DFT results

Formula & Space group & System & Functional & Remark & ΔE$_{sub}$ [eV] \\
\hline
CaCo$_6$As$_4$ & P$\bar{6}$m2 & substitutional Pd on the Co site (11-fold site), substituted fraction x = 1/18 & mBEEF & doubtful: it includes the strain energy of another functional's geometry & -0.08 \\
TaMo$_3$CN$_3$ & P3m1 & substitutional Cl on the C site, substituted fraction x = 1/4 & vdW-DF-cx & doubtful: it includes the strain energy of another functional's geometry & 3.00 \\
WAl$_{12}$ & Im$\bar{3}$ & substitutional Ir on the W site, substituted fraction x = 1/4 & optB88-vdW & doubtful: it includes the strain energy of another functional's geometry & -1.61 \\
Ta$_2$Te$_3$ & - & substitutional S on the Te site (site 1 of 3) in a sheet, substituted fraction x = 1/18 & HSE06 & - & -0.94 \\
Pb2O3 & R-3 & Sb substituting for Pb (6-fold site), 1 in 16 & r2SCAN & doubtful: it relaxed to a cell whose proportions differ from the given one's by over 8% & -1.35 \\
Sr$_2$AuIn$_3$ & Cm & substitutional Tl on the In site (site 3 of 3), substituted fraction x = 1/12 & SevenNet-l3i5 (machine-learned potential) & - & 0.23 \\
CdHg$_3$ZnSe$_5$ & Imm2 & substitutional Bi on the Se site (site 4 of 5), substituted fraction x = 1/15 & PBEsol & - & 1.96 \\
VSi$_2$ & P3$_2$12 & substitutional Co on the Si site, substituted fraction x = 1/18 & HSE06 & - & 2.10 \\
gamma2-Mn$_5$Al$_8$ & - & substitutional Mg on the Al site (next to 9 Al and 3 Mn), substituted fraction x = 1/16 & MACE-MPA-0 (machine-learned potential) & - & 1.05 \\
SrPtAgGa$_2$ & Cmme & substitutional Li on the Ag site, substituted fraction x = 1/6 & HSE06 & doubtful: it includes the strain energy of another functional's geometry & 0.03 \\
CoPt3 & Pm-3m & Sn substituting for Co, 1 in 8 & PBEsol & - & -0.80 \\
CdCN$_2$ & R$\bar{3}$m & substitutional Sc on the Cd site, substituted fraction x = 1/13 & PET-OMAD-S (machine-learned potential) & - & -4.84 \\
HfS$_3$ & P2$_1$/m & substitutional Co on the S site (site 1 of 3), substituted fraction x = 1/24 & PET-OMat-S+D3(BJ) (machine-learned potential) & - & 1.64 \\
γ-Nb$_4$N$_3$ & - & substitutional Al on the Nb site (5-fold site), substituted fraction x = 1/20 & optB88-vdW & doubtful: it includes the strain energy of another functional's geometry & 0.73 \\
Au$_2$In & Cmc2$_1$ & substitutional Ge on the In site, substituted fraction x = 1/12 & HSE06 & - & 0.89 \\
Mg2Zn5S7 & R3m & Li substituting for Mg (site 2 of 2), 1 in 6 & PBEsol & - & 1.88 \\